Computed values

amorphous In-Ga-Zn-O (In:Ga:Zn = 4:1:1), O atom (bonded to 3 In at 2.04 to 2.08 Å), non-defective cell, melt-quench realization 1 / DFT (r2SCAN) (remark: such values missed their lab check; a learned potential made the glass) / C_Q(¹⁷O): 4.94 MHz / EFG tensor asymmetry: 0.48
hexafluorobutadiene adsorbed on bare monoclinic HfO2(-111), coverage 0.76 per nm², reacted: split into C4F5 (on Hf and O) and F (on Hf), 1 C-F bond opened / ωB97M-V//r²SCAN+rVV10 (remark: not checked against measurements; other products may be lower) / reactive adsorption energy relative to the gas-phase molecule (negative = exothermic): -3.04 eV